First-principles data

Compound; Case; Theory; Remark; A_iso(⁶⁹Ga) [MHz]; ⁶⁹Ga anisotropic hyperfine parameter b (A∥ = a + 2b) [MHz]
GaN; Zn_Ga-Mn_Ga associate, charge +1, spin 1, about Cs symmetry, nucleus: Ga with 4 N at 1.92 to 2.02 Å, 3.19 Å from the atom with the most spin, mean of 2 alike; DD-PBE0 on HSE06 geometries; the isotropic part lacks core polarization; 26.5; 2.18